Computed values

Formula	Space group	Theory	Remark	E_f [eV/atom]
C3Ge2Si	P3m1	DFT-LDA	-	0.18
KHCl2	R-3m	r2SCAN meta-GGA	-	-1.41
Al2GaInSb4	No. 111	MS0	-	-0.19
Cd3HgS2Te2	R3m	r2SCAN meta-GGA	-	-0.54
Ir4ScY	No. 216	r2SCAN meta-GGA	-	-0.84
Tl2ZrCl4IBr	Cm	SOGGA	doubtful: it includes the strain energy of another functional's geometry	-1.36
HfO5TeTiZr	No. 1	r²SCAN+D3(BJ)	-	-2.96
GaAl3N2As2	P3m1	MS1	-	-0.39
Cd3InLa6	No. 25	vdW-DF-cx	-	-0.23
Al4Pd3Ru	No. 229	DFT (PBEsol)	-	-0.86
Ag6Ca3Ge2Sr	No. 160	HSE06 hybrid DFT	-	-0.27
Au3W	No. 194	r2SCAN meta-GGA	-	0.57
AsCa2ClMg2Se2	No. 44	r²SCAN+D3(BJ)	-	-1.73
CFeMgNi2	No. 123	OFR2	doubtful	-0.07
O2RbSb	No. 15	vdW-DF2	-	-1.74
CGaSc2Zr	No. 123	DFT (PBEsol)	-	-0.70
Mg2PtAg	P4/mmm	r2SCAN meta-GGA	-	-0.55
Heusler Pd2SnTi	No. 225	SevenNet-l3i5 (machine-learned potential)	-	-0.62
NbNiCu2	P4mm	r²SCAN-L	-	-0.01
InTeZn5	No. 123	optB86b-vdW	-	0.10
AsBa4BiSb2Zn2	No. 6	r2SCAN meta-GGA	-	-0.99
Al2GaN4Y	No. 25	r²SCAN+rVV10	-	-1.30
Cl2HfI2	No. 13	PET-OMat-S+D3(BJ) (machine-learned potential)	-	-1.68
AgI6NaSn2	No. 146	DFT (PBEsol)	-	-0.75